Relaxed structures from a DFT study of these cases:
- off-center P on Ti's site in TiSi2 (Cmcm)
- P on Si's site in TiSi2 (Cmcm)
- an added P atom in TiSi2 (Cmcm)

They can include metastable forms and reference structures, such as a clean host or a free molecule. Learned potentials proposed many of the starting structures, and made any amorphous part.

A periodic cell (PSi144Ti72), relaxed in r2SCAN:
217
Lattice="-10.5825 0 -10.6963 10.5825 0 -10.6963 10.5825 -13.5139 0" pbc="T T T"
Si 1.767 -3.381 -20.5
Ti 7.058 -12.123 -18.723
Ti 10.583 -12.122 -18.716
Si 8.818 -10.133 -18.722
Si 3.53 -7.545 -18.721
Si 7.057 -7.549 -18.721
Ti 1.762 -5.361 -18.717
Ti 5.291 -5.361 -18.72
Si 0.006 -3.368 -18.717
Si 3.528 -3.374 -18.72
Si -1.759 -0.793 -18.721
Si 1.766 -0.798 -18.717
Si 7.057 -10.142 -16.956
Si 8.833 -12.737 -16.943
Si 12.348 -12.734 -16.934
Si 10.591 -10.14 -16.948
Ti 5.293 -8.153 -16.942
Ti 8.819 -8.155 -16.936
Si 3.525 -5.973 -16.939
Si 7.057 -5.97 -16.944
Si -1.759 -3.379 -16.93
Si 1.767 -3.385 -16.936
Si 5.291 -3.38 -16.943
Ti 0.006 -1.397 -16.937
Ti 3.528 -1.397 -16.935
Ti 7.057 -12.165 -15.201
Ti 3.518 -12.123 -15.162
Ti 10.595 -12.125 -15.154
Ti 14.114 -12.125 -15.152
Si 5.233 -10.136 -15.208
Si 8.868 -10.144 -15.188
Si 12.374 -10.133 -15.171
Si -0.003 -7.546 -15.153
Ti -1.761 -5.361 -15.152
Ti 1.769 -5.364 -15.154
Ti 5.28 -5.352 -15.17
Ti 8.833 -5.347 -15.174
Si -3.526 -3.376 -15.153
Si 0.005 -3.377 -15.152
Si 3.527 -3.371 -15.155
Si 7.057 -3.362 -15.162
Si -5.295 -0.798 -15.154
Si -1.756 -0.814 -15.162
Si 1.767 -0.801 -15.154
Si 5.292 -0.794 -15.151
Si 3.535 -7.551 -15.149
Si 7.059 -7.523 -15.138
Si 10.573 -7.549 -15.144
Si 7.025 -10.225 -13.678
Si 8.822 -12.762 -13.385
Si 5.297 -12.731 -13.37
Si 12.362 -12.742 -13.371
Si 15.88 -12.725 -13.371
Si 3.469 -10.151 -13.424
Si 10.654 -10.155 -13.42
Si 14.126 -10.147 -13.372
Ti 1.753 -8.155 -13.376
Ti 12.354 -8.16 -13.374
Si 0.001 -5.969 -13.37
Si 3.528 -5.972 -13.377
Si 10.585 -5.958 -13.381
Si 7.061 -5.818 -13.441
Si -1.762 -3.386 -13.368
Si 1.767 -3.386 -13.372
Si 5.291 -3.365 -13.379
Si 8.826 -3.361 -13.38
Ti -3.526 -1.395 -13.371
Ti 0.003 -1.4 -13.369
Ti 3.531 -1.394 -13.372
Ti 7.058 -1.389 -13.374
Ti 5.308 -8.181 -13.339
Ti 8.807 -8.212 -13.318
Ti 3.495 -12.155 -11.588
Ti -0.003 -12.121 -11.588
Ti 10.619 -12.146 -11.588
Ti 14.123 -12.127 -11.588
Ti 17.641 -12.122 -11.588
Ti 7.078 -12.018 -11.588
Si 4.977 -10.188 -11.588
P 9.189 -10.193 -11.588
Si 1.733 -10.128 -11.588
Si 12.394 -10.137 -11.588
Si 15.884 -10.133 -11.588
Si 7.105 -9.4 -11.588
Si -3.527 -7.545 -11.588
Si -0.003 -7.546 -11.588
Si 3.511 -7.539 -11.588
Si 10.613 -7.505 -11.588
Si 14.113 -7.546 -11.588
Si 7.065 -7.165 -11.588
Ti -5.29 -5.364 -11.588
Ti -1.763 -5.365 -11.588
Ti 1.767 -5.363 -11.588
Ti 12.346 -5.357 -11.588
Ti 5.279 -5.322 -11.588
Ti 8.837 -5.316 -11.588
Si -7.049 -3.375 -11.588
Si -3.525 -3.378 -11.588
Si 0 -3.378 -11.588
Si 3.523 -3.365 -11.588
Si 10.594 -3.358 -11.588
Si 7.058 -3.338 -11.588
Si -8.822 -0.794 -11.588
Si -5.285 -0.788 -11.588
Si -1.766 -0.795 -11.588
Si 1.778 -0.808 -11.588
Si 5.296 -0.783 -11.588
Si 8.821 -0.78 -11.588
Ti 8.807 -8.212 -9.857
Si 8.822 -12.762 -9.791
Si 1.754 -12.735 -9.799
Si 5.297 -12.731 -9.805
Si 12.362 -12.742 -9.804
Si 15.88 -12.725 -9.804
Si 19.403 -12.722 -9.804
Si 3.469 -10.151 -9.751
Si 10.654 -10.155 -9.755
Si -0.011 -10.143 -9.804
Si 14.126 -10.147 -9.804
Si 17.64 -10.143 -9.807
Ti -1.765 -8.154 -9.805
Ti 1.753 -8.155 -9.799
Ti 5.308 -8.181 -9.836
Ti 12.354 -8.16 -9.802
Ti 15.877 -8.154 -9.805
Si -3.526 -5.97 -9.805
Si 0.001 -5.969 -9.805
Si 3.528 -5.972 -9.799
Si 10.585 -5.958 -9.794
Si 14.111 -5.968 -9.806
Si -5.289 -3.385 -9.807
Si -1.762 -3.386 -9.807
Si 1.767 -3.386 -9.804
Si 5.291 -3.365 -9.797
Si 8.826 -3.361 -9.796
Ti -7.051 -1.397 -9.806
Ti -3.526 -1.395 -9.804
Ti 0.003 -1.4 -9.806
Ti 3.531 -1.394 -9.803
Ti 7.058 -1.389 -9.802
Ti 10.585 -1.39 -9.804
Si 7.061 -5.818 -9.735
Si 7.025 -10.225 -9.497
Ti 7.057 -12.165 -7.975
Ti 3.518 -12.123 -8.013
Ti 10.595 -12.125 -8.021
Ti 14.114 -12.125 -8.024
Si 1.74 -10.13 -8.006
Si 5.233 -10.136 -7.967
Si 8.868 -10.144 -7.987
Si 12.374 -10.133 -8.005
Si 15.88 -10.135 -8.027
Si 3.535 -7.551 -8.026
Si -0.003 -7.546 -8.023
Si 7.059 -7.523 -8.037
Si 10.573 -7.549 -8.031
Ti -1.761 -5.361 -8.024
Ti 1.769 -5.364 -8.022
Ti 5.28 -5.352 -8.005
Ti 8.833 -5.347 -8.001
Si -3.526 -3.376 -8.022
Si 0.005 -3.377 -8.023
Si 3.527 -3.371 -8.02
Si 7.057 -3.362 -8.014
Si -5.295 -0.798 -8.021
Si -1.756 -0.814 -8.014
Si 1.767 -0.801 -8.021
Si 5.292 -0.794 -8.025
Si 14.097 -10.141 -6.261
Si 5.282 -12.735 -6.23
Si 8.833 -12.737 -6.233
Si 12.348 -12.734 -6.241
Si 15.865 -12.735 -6.249
Si 3.514 -10.141 -6.218
Si 7.057 -10.142 -6.219
Si 10.591 -10.14 -6.228
Ti 1.764 -8.151 -6.238
Ti 5.293 -8.153 -6.234
Ti 8.819 -8.155 -6.239
Ti 12.346 -8.151 -6.241
Si 0.005 -5.975 -6.242
Si 3.525 -5.973 -6.236
Si 7.057 -5.97 -6.232
Si 10.588 -5.975 -6.237
Si -1.759 -3.379 -6.246
Si 1.767 -3.385 -6.24
Si 5.291 -3.38 -6.233
Ti -3.527 -1.391 -6.238
Ti 0.006 -1.397 -6.238
Ti 3.528 -1.397 -6.241
Ti 7.056 -1.391 -6.241
Ti 7.058 -12.123 -4.453
Ti 10.583 -12.122 -4.459
Si 5.297 -10.135 -4.452
Si 8.818 -10.133 -4.453
Si 12.323 -10.13 -4.473
Si 3.53 -7.545 -4.454
Si 7.057 -7.549 -4.454
Ti 1.762 -5.361 -4.458
Ti 5.291 -5.361 -4.455
Si 0.006 -3.368 -4.458
Si 3.528 -3.374 -4.455
Si -1.759 -0.793 -4.455
Si 1.766 -0.798 -4.458
Si 8.821 -12.722 -2.675
Si 12.337 -12.735 -2.68
Si 7.058 -10.143 -2.672
Si 10.572 -10.143 -2.675
Ti 5.294 -8.154 -2.674
Ti 8.817 -8.154 -2.674
Si 3.529 -5.968 -2.673
Si 7.056 -5.97 -2.674
Si 1.767 -3.381 -2.676
Si 5.293 -3.385 -2.672
Ti 0.003 -1.39 -2.675
Ti 3.532 -1.397 -2.673
Si 8.815 -10.131 -0.891

A periodic cell (PSi144Ti72), relaxed in r2SCAN:
217
Lattice="-10.5825 0 -10.6963 10.5825 0 -10.6963 10.5825 -13.5139 0" pbc="T T T"
Ti 7.061 -12.115 -18.719
Ti 10.58 -12.07 -18.719
Si 8.804 -10.109 -18.719
Si 3.525 -7.562 -18.719
Si 7.061 -7.551 -18.719
Ti 5.331 -5.406 -18.719
Ti 1.764 -5.305 -18.719
Si 3.797 -3.486 -18.719
Si 1.764 -2.522 -18.719
Si -1.783 -0.776 -18.719
P 1.764 -0.329 -18.719
Ti 0.044 -1.424 -16.991
Ti 3.484 -1.424 -16.991
Si 8.818 -12.722 -16.934
Si 12.346 -12.475 -16.863
Si 7.053 -10.137 -16.933
Si 10.573 -10.106 -16.929
Ti 5.292 -8.154 -16.935
Ti 8.819 -8.144 -16.935
Si 3.533 -5.989 -16.933
Si 7.069 -5.977 -16.929
Si 5.337 -3.394 -16.892
Si 1.764 -3.489 -16.678
Ti 3.529 -12.115 -15.152
Ti 7.059 -12.117 -15.154
Si 1.764 -10.13 -15.152
Si 5.293 -10.13 -15.153
Si 8.814 -10.123 -15.151
Si 7.056 -7.552 -15.151
Si 10.58 -7.541 -15.155
Ti 8.82 -5.361 -15.151
Si -5.293 -0.787 -15.153
Si -1.752 -0.793 -15.163
Si 5.28 -0.793 -15.163
Si 1.764 -0.733 -15.18
Ti 10.565 -12.103 -15.142
Ti 14.128 -12.103 -15.142
Si 12.346 -10.114 -15.147
Si -0.005 -7.56 -15.149
Si 3.533 -7.56 -15.149
Ti -1.772 -5.362 -15.148
Ti 1.764 -5.403 -15.117
Ti 5.3 -5.362 -15.148
Si -0.042 -3.377 -15.114
Si 3.57 -3.377 -15.114
Si 7.074 -3.373 -15.14
Si 5.296 -12.731 -13.372
Si 8.814 -12.731 -13.369
Si 12.346 -12.717 -13.364
Si 15.878 -12.731 -13.369
Si 3.53 -10.133 -13.376
Si 7.055 -10.141 -13.37
Si 10.58 -10.133 -13.365
Si 14.113 -10.133 -13.365
Ti 5.293 -8.151 -13.369
Ti 8.817 -8.151 -13.372
Ti 1.764 -8.146 -13.368
Ti 12.346 -8.146 -13.373
Si -0.009 -5.974 -13.365
Si 3.537 -5.974 -13.365
Si 7.055 -5.972 -13.37
Si 10.573 -5.974 -13.376
Si -1.773 -3.379 -13.356
Si 1.764 -3.379 -13.356
Si 5.301 -3.379 -13.356
Si 8.809 -3.379 -13.385
Ti -3.528 -1.392 -13.37
Ti 0.003 -1.391 -13.374
Ti 3.524 -1.391 -13.374
Ti 7.055 -1.392 -13.37
Ti -0.018 -12.103 -11.599
Ti 3.545 -12.103 -11.599
Ti 7.051 -12.117 -11.587
Ti 10.581 -12.115 -11.588
Ti 14.112 -12.115 -11.588
Ti 17.641 -12.117 -11.587
Si -1.769 -10.123 -11.589
Si 1.764 -10.114 -11.594
Si 5.296 -10.123 -11.589
Si 8.817 -10.13 -11.588
Si 12.346 -10.13 -11.589
Si 15.875 -10.13 -11.588
Si -3.527 -7.552 -11.59
Si 7.054 -7.552 -11.59
Si 10.577 -7.56 -11.592
Si 14.115 -7.56 -11.592
Si -0.002 -7.541 -11.585
Si 3.53 -7.541 -11.585
Ti -5.283 -5.362 -11.593
Ti -1.762 -5.361 -11.59
Ti 1.764 -5.359 -11.587
Ti 5.29 -5.361 -11.59
Ti 8.81 -5.362 -11.593
Ti 12.346 -5.403 -11.624
Si -7.013 -3.377 -11.627
Si -3.508 -3.373 -11.601
Si 0.002 -3.37 -11.585
Si 3.526 -3.37 -11.585
Si 7.036 -3.373 -11.601
Si 10.54 -3.377 -11.627
Si -5.303 -0.793 -11.578
Si -1.762 -0.787 -11.588
Si 1.764 -0.788 -11.589
Si 5.289 -0.787 -11.588
Si 8.83 -0.793 -11.578
Si -8.819 -0.733 -11.561
Si 12.346 -3.489 -10.062
Si 1.764 -12.475 -9.877
Si 5.293 -12.722 -9.807
Si 8.817 -12.724 -9.805
Si 12.346 -12.723 -9.806
Si 15.876 -12.724 -9.805
Si 19.4 -12.722 -9.807
Si -0.009 -10.106 -9.812
Si 3.537 -10.106 -9.812
Si 7.057 -10.137 -9.808
Si 10.583 -10.14 -9.805
Si 14.11 -10.14 -9.805
Si 17.635 -10.137 -9.808
Ti 8.818 -8.154 -9.806
Ti 12.346 -8.151 -9.805
Ti 15.874 -8.154 -9.806
Ti -1.764 -8.144 -9.805
Ti 1.764 -8.141 -9.809
Ti 5.291 -8.144 -9.805
Si -3.513 -5.977 -9.812
Si 0.002 -5.956 -9.807
Si 3.526 -5.956 -9.807
Si 7.041 -5.977 -9.812
Si 10.577 -5.989 -9.808
Si 14.116 -5.989 -9.808
Si -5.246 -3.394 -9.849
Si -1.755 -3.383 -9.806
Si 1.764 -3.379 -9.804
Si 5.283 -3.383 -9.806
Si 8.773 -3.394 -9.849
Ti -3.524 -1.4 -9.809
Ti 0.001 -1.393 -9.805
Ti 3.526 -1.393 -9.805
Ti 7.051 -1.4 -9.809
Ti -7.099 -1.424 -9.75
Ti 10.626 -1.424 -9.75
Ti 3.53 -12.07 -8.022
Ti 7.049 -12.115 -8.022
Ti 10.581 -12.118 -8.022
Ti 14.111 -12.118 -8.022
Si 1.764 -10.079 -8.022
Si 5.306 -10.109 -8.022
Si 8.821 -10.13 -8.022
Si 12.346 -10.133 -8.022
Si 15.872 -10.13 -8.022
Si 7.049 -7.551 -8.022
Si 10.585 -7.562 -8.022
Si 0 -7.526 -8.022
Si 3.527 -7.526 -8.022
Ti -1.758 -5.36 -8.022
Ti 1.764 -5.357 -8.022
Ti 5.286 -5.36 -8.022
Ti 8.779 -5.406 -8.022
Si 10.313 -3.486 -8.022
Si -3.503 -3.375 -8.022
Si 0.004 -3.369 -8.022
Si 3.523 -3.369 -8.022
Si 7.031 -3.375 -8.022
Si -5.272 -0.776 -8.022
Si -1.763 -0.786 -8.022
Si 1.764 -0.783 -8.022
Si 5.29 -0.786 -8.022
Si 5.293 -12.722 -6.237
Si 8.817 -12.724 -6.239
Si 12.346 -12.723 -6.238
Si 15.876 -12.724 -6.239
Si 3.537 -10.106 -6.233
Si 7.057 -10.137 -6.237
Si 10.583 -10.14 -6.24
Si 14.11 -10.14 -6.24
Ti 8.818 -8.154 -6.239
Ti 12.346 -8.151 -6.239
Ti 1.764 -8.141 -6.236
Ti 5.291 -8.144 -6.239
Si 0.002 -5.956 -6.237
Si 3.526 -5.956 -6.237
Si 7.041 -5.977 -6.233
Si 10.577 -5.989 -6.236
Si -1.755 -3.383 -6.238
Si 1.764 -3.379 -6.241
Si 5.283 -3.383 -6.238
Si 8.773 -3.394 -6.196
Ti -3.524 -1.4 -6.236
Ti 0.001 -1.393 -6.24
Ti 3.526 -1.393 -6.24
Ti 7.051 -1.4 -6.236
Ti 7.051 -12.117 -4.457
Ti 10.581 -12.115 -4.456
Si 5.296 -10.123 -4.455
Si 8.817 -10.13 -4.456
Si 7.054 -7.552 -4.455
Si 3.53 -7.541 -4.459
Ti 1.764 -5.359 -4.458
Ti 5.29 -5.361 -4.455
Si 0.002 -3.37 -4.46
Si 3.526 -3.37 -4.46
Si -1.762 -0.787 -4.457
Si 1.764 -0.788 -4.456
Si 7.036 -3.373 -4.444
Si 8.814 -12.731 -2.675
Si 12.346 -12.717 -2.681
Si 7.055 -10.141 -2.674
Si 10.58 -10.133 -2.679
Ti 5.293 -8.151 -2.675
Ti 8.817 -8.151 -2.673
Si 3.537 -5.974 -2.679
Si 7.055 -5.972 -2.674
Si 1.764 -3.379 -2.689
Si 5.301 -3.379 -2.689
Ti 0.003 -1.391 -2.67
Ti 3.524 -1.391 -2.67
